Computed values

r²SCAN gives Ba2Hf7O16 in R-3 an electronic band gap at the r2SCAN level without SOC of 4.62 eV.

r²SCAN predicts that LaTaRh2Sb2 in Pmn21 has an electronic band gap at the r2SCAN level without SOC of 0.62 eV.